DFT results

rev-vdW-DF2 gives HfHNF adsorbed on Hf/N-terminated HfN(100) a shortest adsorbate-to-substrate Hf–N bond distance of 2.09 Å, a shortest bond between an Hf atom of the adsorbate and an Hf atom of the surface of 2.99 Å, a shortest adsorbate-to-substrate F–Hf bond distance of 2.21 Å, a shortest adsorbate-to-substrate H–Hf bond distance of 2.07 Å, a shortest adsorbate-to-substrate N–Hf bond distance of 2.02 Å and a Hf–F bond length in the adsorbate of 2.11 Å.